intermetallic LaPtIn (P-62m) / PBE / density of electronic states g(E) within roughly 0.2 eV on either side of the Fermi level: 0.722 states/eV per atom